DFT results

orthorhombic Ba$_2$SrHf$_2$TiO$_9$ [Cmmm]
functional: DFT-PBEsol
average electron effective mass: 0.73 mₑ